At the r2SCAN meta-GGA level, a Zn dopant on a Co site (Zn_Co) in HfIrCoIn [F-43m] (on 1 of 8 sublattice sites) shows a substitutional energy of 0.46 eV.
According to DFT-LDA, Sc6RuP2 [P31m] has a mean density of states in a window of roughly ±0.4 eV centred on EF of 1.063 states/eV per atom.
According to HSE06 hybrid DFT, a Mg dopant on an Al site (Mg_Al) (next to 4 P) in Ga3Al2P4Sb [Cm] (on 1 of 6 sublattice sites) (remark: doubtful: it includes the strain energy of another functional's geometry) has a substitutional energy of 0.70 eV.
According to r2SCAN meta-GGA, SrAg2SbAs [P4/nmm] has a computed band gap Eg of 0.00 eV.
At the r2SCAN meta-GGA level, Ru2Si [Pnma] shows a formation energy from the elements of -0.40 eV/atom.
At the GGA-PBEsol level, K4LiCuAsSb [Cm] shows a bulk modulus B0 of 19 GPa.
At the PET-OMat-S (machine-learned potential) level, CuHg2AlTe4 [Pmn2_1] shows a bulk modulus B0 of 40 GPa.
According to HISS, a Cd dopant on a Ca site (Cd_Ca) in SrCa2Zn2 [P4/mbm] (doped with 6.25% cadmium) has a mean density of states in a window of roughly ±0.4 eV centred on EF of 0.581 states/eV per atom.